Computed values

Calculations on Na4LiOsO6 (space group #12) with r2SCAN yield an electron density-of-states effective mass of 9.0 m₀, an effective DOS N_c (T = 300 K) of 6.7e+20 cm⁻³, an energy offset of the next same-spin conduction band of 0.03 eV, a hole effective mass of 10 m₀, a hole DOS effective mass of 13 m₀ and a valence band effective density of states N_v at room temperature of 1.2e+21 cm⁻³.
Calculations on CeGdH2Br4 (space group #187) with r²SCAN+rVV10 yield a d_NN(Ce–H) of 2.28 Å, a d_NN(Gd–H) of 2.28 Å, a d_NN(Gd–Br) of 2.96 Å and a d_NN(Ce–Br) of 3.02 Å.
With r²SCAN shifted to the HSE06 gap, we obtain for RbPm(SeO4)2 (space group #147) an ordinary refractive index at 589 nm of 1.62 and a refractive index at 589 nm for light polarized along c of 1.66.
With r²SCAN+rVV10, we obtain for La6As5 (space group C2/m) a plasma frequency ω_p of 2.48 eV, an rms band velocity at the Fermi level of 4.04 ×10⁵ m/s, a ρ_0 × λ of 34.3 ×10⁻¹⁶ Ω m², a lowest free-carrier plasma energy of 2.31 eV, a largest principal plasma frequency of 2.59 eV and a resistivity scaling figure of merit ρλ for the best axis of 31.9 ×10⁻¹⁶ Ω m².
Calculations on SrIn6Ga2 (space group #123) with r2SCAN yield a real part of the dielectric function at 633 nm of -29 and an imaginary part of the dielectric function at 633 nm of 26.
With r²SCAN+rVV10 shifted to the HSE06 gap, we obtain for BaTe2 (space group Pnma) a calculated absorption onset relative to the band gap of 0.18 eV, a photon energy at which the direct absorption coefficient reaches 10 μm⁻¹ of 1.25 eV, a direct absorption coefficient at 589 nm of 59 per μm and a photovoltaic efficiency limit of a 0.5 μm film from direct optical transitions of 25.1 %.
Calculations on Pt3IrO8 (space group #186) with r2SCAN yield a net spin moment of 0.00 μB/atom.
Calculations on K2SrPuF8 (space group #119) with r2SCAN yield a valence band effective density of states N_v at room temperature of 1.5e+21 cm⁻³, an E(VB) − E(VB−1) in the spin channel of the valence-band maximum of 0.14 eV and a ΔE to VB top of opposite spin of 1.90 eV.
Calculations on MgAl2 (space group #227) with r2SCAN yield a CIELAB lightness of 94, a CIELAB a* (+ red, − green) of -1, a CIE b* of 0.00 and a chroma C* of 1.
Calculations on CaLaFeWO6 (space group P1) with r²SCAN+U yield an elastic stiffness C24 of 0.6 GPa, an elastic stiffness C25 of 1.8 GPa, an elastic stiffness C26 of 11.4 GPa, an elastic stiffness C34 of 0.4 GPa, an elastic stiffness C35 of -3.0 GPa and an elastic stiffness C36 of 5.6 GPa.
Calculations on SrGaGe2 (space group P-3m1) with r2SCAN yield a Ga 4s electron count per atom (filled states) of 1.1, a centroid of the occupied Ga 4s PDOS (E_F = 0) of -7.09 eV, a Ga 4p electron count per atom (filled states) of 1.9, a centroid of the occupied Ga 4p PDOS (E_F = 0) of -4.48 eV, a Ge 4s electron count per atom (filled states) of 1.4 and a centroid of the occupied Ge 4s PDOS (E_F = 0) of -8.75 eV.
With r²SCAN+rVV10, we obtain for C19H14FNO2 (space group P-1) a splitting of the top two valence bands of 0.04 eV.
Calculations on CaY2 (space group #164) with r2SCAN yield a real part of the dielectric function at 633 nm of -4.6 and an imaginary part of the dielectric function at 633 nm of 14.
Calculations on Ag2SbTe2 (space group P-1) with r²SCAN+rVV10 yield a calculated E_g^SOC of 0.00 eV.
Calculations on Ca2MgRhO6 (space group #14) with r2SCAN yield a dE_g/dP of -8.6 meV/GPa, a calculated volume deformation potential of the band gap a_V of 1.24 eV, a calculated direct band gap deformation potential ∂E_g,dir/∂ln V of 1.24 eV, a logarithmic volume derivative of the magnetic moment of 0.21 and a K of 145 GPa.
With r2SCAN, we obtain for Tm2CuB4O10 (space group #14) a bulk-to-shear modulus ratio of 1.71, a longitudinal sound velocity of 7.47 km s⁻¹, a shear wave velocity of 4.29 km s⁻¹, an average acoustic velocity of 4.76 km s⁻¹, a Debye temperature of 686 K and a theoretical minimum κ_L of 2.1 W m-1 K-1.
Calculations on Tl2BaI4 (space group Cmmm) with r²SCAN+rVV10 yield a hole effective mass along [100] of 0.33 m₀, an effective hole mass along the crystallographic c axis of 0.41 m₀ and a hole effective mass along the b axis of 0.56 m₀.
With r2SCAN, we obtain for NaYB12 (space group #225) an unscreened Drude ħω_p of 1.58 eV, an energy of the lowest plasmon mode of 0.51 eV, an onset of interband transitions of 2.19 eV, a width of the transparency window above the plasmon of 1.68 eV, an α_s (opaque sample) of 72 % and a T_vis of a 10 nm film of 58 %.
With r2SCAN, we obtain for Ti2ZnC MAX phase a B_0 of 133 GPa.
Calculations on barium tritelluride (space group #51) with r²SCAN+rVV10 yield a small-sphere absorption in water over the 400–700 nm range of 18 μm²/μm³ and a small-sphere absorption in water over the 700–1350 nm range of 5.9 μm²/μm³.
With r²SCAN+rVV10, we obtain for Rb2TiPoS2 (space group #63) an electron density-of-states effective mass of 2.8 m₀, an effective DOS N_c (T = 300 K) of 1.2e+20 cm⁻³, an energy of the next conduction band above the lowest one of 0.41 eV, a hole effective mass of 0.80 m₀, a hole DOS effective mass of 1.7 m₀ and a valence band effective density of states N_v at room temperature of 5.4e+19 cm⁻³.
With r²SCAN+rVV10, we obtain for Ac2NI2Cl (space group #72) a principal EFG component V_zz at the Ac site of 17.7 ×10²¹ V/m², a η of the EFG at Ac of 0.38, a principal EFG component V_zz at the N site of -0.60 ×10²¹ V/m², a η of the EFG at N of 0.06, a N NQCC (absolute value) of 0.295 MHz and a highest N NQR frequency of 0.225 MHz.
With r2SCAN, we obtain for 151Eu Mössbauer spectroscopy of Sm2EuBeO5 (space group #14) a Eu isomer shift relative to EuF3 of -11.9 mm/s, a nuclear quadrupole coupling constant of europium of 11.32 mm/s, a principal EFG component V_zz at the Eu site of 9.00 ×10²¹ V/m² and a η of the EFG at Eu of 0.20.
Calculations on SrCu(SO4)2 (space group #2) with r²SCAN+U yield a Néel temperature of 0.66 K, a magnetic transition temperature from mean-field theory (MFT) of 2.3 K, a T_CW of -2.1 K, a spin wave (SW) bandwidth W_SW of 1.2 meV and a highest magnon speed of 0.80 km s⁻¹.